First-principles data

WCl5 on dehydrated amorphous SiO2 with strained, exposed Si and 1.4 free OH/nm², coverage 0.69 per nm², intact by r²SCAN+rVV10 (remark: one small patch, and a learned potential made the glass; the surface is metastable, as it has a lower form; at best metastable, as a reacted form is lower in r2SCAN+rVV10; a bond of the surface opens) => shortest bond from adsorbate W to surface O 1.93 Å, shortest hydrogen bond (O-H···Cl, from the surface's H to the acceptor) 2.08 Å, largest change in W-Cl bond length on adsorption 0.152 Å